Calculations on FeCo2Ni (P4/mmm, No. 123) (on the lattice of WCo2Ni) with PET-OMat-S (machine-learned potential) yield a bulk modulus of 154 GPa.
Calculations on Cs2BaZn2Se4 (C2/m, No. 12) with SevenNet-0+D3(BJ) (machine-learned potential) yield a bulk modulus of 20 GPa.